Simulation summary

WC-type HfN, at p = 5 GPa by DFT-LDA (remark: doubtful: it includes the strain energy of another functional's geometry) -> relative enthalpy ΔH vs. the P63/mmc polymorph 378.9 meV atom⁻¹